Q: What does r2SCAN+rVV10 give for C14H11NO2 (space group P-1, No. 2)?
A: The n(C 2p) per atom summed over filled states is 2.7, the band center ε_2p − E_VBM of occupied C states is -5.35 eV, the n(H 1s) per atom summed over filled states is 0.7, the band center ε_1s − E_VBM of occupied H states is -6.04 eV, the n(O 2p) per atom summed over filled states is 4.4 and the band center ε_2p − E_VBM of occupied O states is -4.62 eV.

Task: estimate the DFT (r2SCAN) result for Sr2ZnTaO6 (space group P21/c, No. 14).
Answer: n(Zn 3d) per atom summed over filled states 9.8, zinc 3d band centre (filled states only, Fermi level at zero) -4.82 eV, n(Ta 5d) per atom summed over filled states 2.4, tantalum 5d band centre (filled states only, Fermi level at zero) -3.46 eV, n(O 2p) per atom summed over filled states 5.1 and oxygen 2p band centre (filled states only, Fermi level at zero) -1.99 eV

Q: What does DFT (r2SCAN) give for AgCoSe4 (space group P2/m, No. 10)?
A: The n(Co 3d) per atom summed over filled states is 7.7, the cobalt 3d band centre (filled states only, Fermi level at zero) is -2.00 eV, the n(Ag 4d) per atom summed over filled states is 9.5, the silver 4d band centre (filled states only, Fermi level at zero) is -5.01 eV, the n(Se 4p) per atom summed over filled states is 4.3 and the selenium 4p band centre (filled states only, Fermi level at zero) is -3.45 eV.

Task: estimate the DFT (r2SCAN) result for Mn2Ni3Pt2 (space group C2/m, No. 12).
Answer: n(Mn 3d) per atom summed over filled states 5.5, manganese 3d band centre (filled states only, Fermi level at zero) -3.08 eV, n(Ni 3d) per atom summed over filled states 8.8, nickel 3d band centre (filled states only, Fermi level at zero) -1.76 eV, n(Pt 5d) per atom summed over filled states 9.1 and platinum 5d band centre (filled states only, Fermi level at zero) -3.88 eV

Task: estimate the DFT (r2SCAN) result for Ca3Cu3Si (space group C2/m, No. 12).
Answer: n(Cu 3d) per atom summed over filled states 9.8, copper 3d band centre (filled states only, Fermi level at zero) -3.19 eV, n(Si 3p) per atom summed over filled states 3.9 and silicon 3p band centre (filled states only, Fermi level at zero) -2.77 eV

Task: estimate the DFT (r2SCAN) result for Y3AuGe3 (space group C2/m).
Answer: n(Y 4d) per atom summed over filled states 2.1, yttrium 4d band centre (filled states only, Fermi level at zero) -2.40 eV, n(Au 5d) per atom summed over filled states 9.5, gold 5d band centre (filled states only, Fermi level at zero) -5.67 eV, n(Ge 4s) per atom summed over filled states 1.4 and germanium 4s band centre (filled states only, Fermi level at zero) -9.00 eV

Q: What does DFT (r2SCAN) give for Li2ZrN2 (space group P-3m1, No. 164)?
A: The n(Zr 4d) per atom summed over filled states is 2.1, the band center ε_4d − E_VBM of occupied Zr states is -2.86 eV, the n(N 2p) per atom summed over filled states is 4.5 and the band center ε_2p − E_VBM of occupied N states is -2.16 eV.

Q: What does r2SCAN+rVV10 give for C14H18ClNO3 (space group P-1)?
A: The n(N 2p) per atom summed over filled states is 3.8, the band center ε_2p − E_VBM of occupied N states is -5.35 eV, the n(Cl 3p) per atom summed over filled states is 5.1 and the band center ε_3p − E_VBM of occupied Cl states is -3.85 eV.

Task: estimate the DFT (r2SCAN) result for Y3Co2Al7 (space group R-3m, No. 166).
Answer: n(Y 4d) per atom summed over filled states 2.2, yttrium 4d band centre (filled states only, Fermi level at zero) -1.96 eV, n(Co 3d) per atom summed over filled states 7.9, cobalt 3d band centre (filled states only, Fermi level at zero) -2.06 eV, n(Al 3p) per atom summed over filled states 2.3 and aluminum 3p band centre (filled states only, Fermi level at zero) -3.19 eV

Task: estimate the r2SCAN+rVV10 result for Sb2SeS2 (space group C2/m, No. 12).
Answer: n(Sb 5s) per atom summed over filled states 1.9, band center ε_5s − E_VBM of occupied Sb states -8.47 eV, n(Sb 5p) per atom summed over filled states 2.5, n(Se 4p) per atom summed over filled states 4.5, band center ε_4p − E_VBM of occupied Se states -2.66 eV and n(S 3p) per atom summed over filled states 4.5

Q: What does DFT (r2SCAN) give for CaAg8In4 (space group I4/mmm)?
A: The n(Ag 4d) per atom summed over filled states is 9.8, the silver 4d band centre (filled states only, Fermi level at zero) is -5.05 eV, the n(In 5s) per atom summed over filled states is 1.2, the indium 5s band centre (filled states only, Fermi level at zero) is -6.37 eV, the n(In 5p) per atom summed over filled states is 2.8 and the indium 5p band centre (filled states only, Fermi level at zero) is -3.20 eV.

Q: What does DFT (r2SCAN) give for Pr6Fe13Tl (space group I4/mcm, No. 140)?
A: The n(Pr 5d) per atom summed over filled states is 2.3, the praseodymium 5d band centre (filled states only, Fermi level at zero) is -1.40 eV, the n(Fe 3d) per atom summed over filled states is 6.7, the iron 3d band centre (filled states only, Fermi level at zero) is -2.50 eV, the n(Tl 6s) per atom summed over filled states is 1.4 and the thallium 6s band centre (filled states only, Fermi level at zero) is -6.72 eV.

Q: What does r2SCAN+rVV10 give for Rb4Cd3SnBr12 (space group Im-3m)?
A: The n(Rb 4p) per atom summed over filled states is 6.0, the band center ε_4p − E_VBM of occupied Rb states is -10.92 eV, the n(Cd 4d) per atom summed over filled states is 10, the band center ε_4d − E_VBM of occupied Cd states is -8.55 eV, the n(Sn 5s) per atom summed over filled states is 1.9 and the band center ε_5s − E_VBM of occupied Sn states is -5.34 eV.

Task: estimate the DFT (r2SCAN) result for Mg14SnSb (space group P-6m2, No. 187).
Answer: n(Sn 5s) per atom summed over filled states 1.9, tin 5s band centre (filled states only, Fermi level at zero) -7.52 eV, n(Sn 5p) per atom summed over filled states 4.1, tin 5p band centre (filled states only, Fermi level at zero) -2.97 eV, n(Sb 5s) per atom summed over filled states 1.9 and antimony 5s band centre (filled states only, Fermi level at zero) -9.76 eV

Q: What does DFT (r2SCAN) give for ordered Cs0.5Li0.5PO3 (space group Fdd2, No. 43)?
A: The n(Cs 5p) per atom summed over filled states is 6.0, the band center ε_5p − E_VBM of occupied Cs states is -5.48 eV, the n(P 3p) per atom summed over filled states is 1.2, the band center ε_3p − E_VBM of occupied P states is -5.34 eV, the n(O 2p) per atom summed over filled states is 5.1 and the band center ε_2p − E_VBM of occupied O states is -2.57 eV.

Q: What does DFT (r2SCAN) give for Eu2TiF8 (space group C2/m, No. 12)?
A: The n(Eu 5d) per atom summed over filled states is 0.7, the europium 5d band centre (filled states only, Fermi level at zero) is -6.73 eV, the n(Eu 4f) per atom summed over filled states is 6.6, the europium 4f band centre (filled states only, Fermi level at zero) is -0.56 eV, the n(Ti 3d) per atom summed over filled states is 1.9 and the titanium 3d band centre (filled states only, Fermi level at zero) is -4.88 eV.